When AgCu2AsTe4 (No. 31) is calculated with MACE-MPA-0 (machine-learned potential), the formation energy is -0.05 eV/atom. We ran DFT-r2SCAN on TiSiC2 (No. 160) (at 1.5 GPa) and found that its a-axis lattice constant is 3.175 angstrom, its c lattice constant is 15.99 angstrom, its density ρ is 3.567 g/cm³, its average nearest-neighbour interatomic distance is 1.925 angstrom, its min. Si–1NN distance is 1.893 angstrom and its maximum distance from Si to its first-shell neighbors is 1.922 angstrom.